Simulation summary

c-elemental silicon, sulfur–sulfur complex (S_Si–S_Si), net spin 0 μB at charge +2 and 1 μB at charge +1
functional: HSE06 hybrid DFT
remark: such barriers missed their lab check, and real ones can be far lower
Marcus barrier for conduction-band electron capture by the +2 charge state: 1.32 eV

4H-SiC (P63mc), Mg on Si's site next to Mg on Si's site, on the hexagonal site of Si and the quasi-cubic site of Si, net spin 2 μB at charge 0 and 3 μB at charge -1, in a metastable form at charge -1
functional: DD-r2SCAN
remark: the spin is unsure; may be a broken-symmetry spin state; such barriers missed their lab check, and real ones can be far lower
Marcus activation energy for hole capture by the defect in charge state -1: 0.24 eV

C (Fd-3m), Al on C's site next to a vacancy of C, net spin 0 μB at charge +1 and 1 μB at charge 0
functional: HSE06 hybrid DFT
remark: such barriers missed their lab check, and real ones can be far lower
Marcus activation energy for hole capture by the defect in charge state 0: 0.50 eV

β-gallia, potassium atom occupying a gallium lattice site (K_Ga), on the Ga site with 6 O neighbours at a mean 2.00 Å, net spin 0 μB at charge 0 and 1 μB at charge -1
functional: HSE06 hybrid DFT
remark: a lower electronic state was found; one charge is never the lowest (negative U); from an extrapolated curve; such barriers missed their lab check, and real ones can be far lower
Marcus barrier for conduction-band electron capture by the 0 charge state: 0.06 eV